Computed values

When Pd/Ir(111) at −1% strain is calculated with RPBE, the ε_d − E_F is -2.28 eV, the minimum exchange energy with the second layer is 0.79 eV and the vertical distance of OH above the scaling line is 0.06 eV.